First-principles data

| compound | space group | system | method | total magnetic moment per atom [μB/atom] |
|---|---|---|---|---|
| CrReO4 | P-43m | - | AM05 | 0.80 |
| CoNiAl2 | P4/mmm | - | PBE | 0.14 |
| FeCo3 | - | film, in (001) orientation,, about 8 Å thick ({111} on the underlying cubic axes), with Mn for the outermost Fe | PBEsol | 1.88 |
| NiGaS2Br2 | Pmm2 | free-standing 2D crystal, 2 layers | r2SCAN | 0.02 |